Calculated properties

1. Zr8O13 in R-3: MACE-MPA-0 (machine-learned potential) C44 40.64 GPa, polycrystalline Poisson's ratio ν (Hill average) 0.409, longitudinal sound velocity v_l (polycrystalline) 6.084 km/s, transverse sound velocity v_t of the polycrystalline aggregate 2.385 km/s, elastic Debye temperature θ_D 329.6 K
2. HfV2Nb2N5 in I4mm: SevenNet-l3i5 (machine-learned potential) C44 39.67 GPa, polycrystalline Poisson's ratio ν (Hill average) 0.366, longitudinal sound velocity v_l (polycrystalline) 6.867 km/s, transverse sound velocity v_t of the polycrystalline aggregate 3.156 km/s, elastic Debye temperature θ_D 483.2 K
3. TiSn3S4Se4 in P3m1, no. 156: PET-OMAD-S+D3(BJ) (machine-learned potential) C44 14.72 GPa
4. FeCoPd in P3m1, no. 156: EAM (force field) C44 46.97 GPa, polycrystalline Poisson's ratio ν (Hill average) 0.356, longitudinal sound velocity v_l (polycrystalline) 4.942 km/s, transverse sound velocity v_t of the polycrystalline aggregate 2.339 km/s, elastic Debye temperature θ_D 335.9 K
5. ordered Ta0.5Nb0.5N in P3m1, no. 156: SevenNet-0 (machine-learned potential) C44 27.42 GPa
6. BaSr2Hf3O9 in P4/mmm, no. 123: SevenNet-0 (machine-learned potential) C44 81.97 GPa, polycrystalline Poisson's ratio ν (Hill average) 0.257, longitudinal sound velocity v_l (polycrystalline) 6.210 km/s, transverse sound velocity v_t of the polycrystalline aggregate 3.554 km/s, elastic Debye temperature θ_D 483.1 K
7. Pb3HgSe4 in R-3m: GFN1-xTB (tight binding) (remark: doubtful: the cell is unstable against strain in DFT) C44 72.96 GPa, polycrystalline Poisson's ratio ν (Hill average) 0.300, longitudinal sound velocity v_l (polycrystalline) 3.888 km/s, transverse sound velocity v_t of the polycrystalline aggregate 2.080 km/s, elastic Debye temperature θ_D 235.9 K
8. HfSi2CGe2 in P3m1, no. 156: PET-MAD-S 1.6 (machine-learned potential) C44 22.65 GPa
9. RbAgS in P4/nmm, no. 129: PET-MAD-S 1.6 (machine-learned potential) C44 12.87 GPa, polycrystalline Poisson's ratio ν (Hill average) 0.292, longitudinal sound velocity v_l (polycrystalline) 3.129 km/s, transverse sound velocity v_t of the polycrystalline aggregate 1.695 km/s, elastic Debye temperature θ_D 191.1 K
10. In2GaP3 in I-4m2: PET-MAD-S 1.6 (machine-learned potential) C44 49.71 GPa, polycrystalline Poisson's ratio ν (Hill average) 0.271, H_V (empirical estimate) 5.624 GPa, longitudinal sound velocity v_l (polycrystalline) 5.095 km/s, transverse sound velocity v_t of the polycrystalline aggregate 2.857 km/s, elastic Debye temperature θ_D 329.1 K
11. Pd in Fm-3m: DFT-PBEsol C44 75.87 GPa, polycrystalline Poisson's ratio ν (Hill average) 0.380, longitudinal sound velocity v_l (polycrystalline) 4.758 km/s, transverse sound velocity v_t of the polycrystalline aggregate 2.094 km/s, elastic Debye temperature θ_D 288.2 K; vs measured: C44 = 71.6 GPa (fcc), Poisson's ratio = 0.39 (296 K, annealed), longitudinal speed of sound = 4540 m/s (fcc, 293 K), transverse speed of sound = 1900 m/s, or 1.9 km/s (fcc), Debye temperature = 274 K (low-temperature value)
12. Ni8In2Se in P4/mmm, no. 123: PET-OMat-S (machine-learned potential) C44 68.93 GPa, polycrystalline Poisson's ratio ν (Hill average) 0.340, longitudinal sound velocity v_l (polycrystalline) 4.958 km/s, transverse sound velocity v_t of the polycrystalline aggregate 2.441 km/s, elastic Debye temperature θ_D 345.5 K